First-principles data

formula  system  functional  remark  Ta 4f7/2 binding energy (referenced to the Fermi level, calibrated to one measured line) [eV]  XPS chemical shift of Ta 4f7/2 from the substrate component [eV]
bare (110)-oriented tantalum surface  surface Ta atom (bonded to 10 Ta, and to C and O of the adsorbate; 0.1 Å above the adsorbate-free surface's top heavy atom; one of 3 alike) beside reacted CO2 (split into CO (on Ta) and O (on Ta)), at a coverage of 0.81/nm²  PBEsol ΔSCF on r2SCAN+rVV10 geometries  other products may be lower  22.21  0.64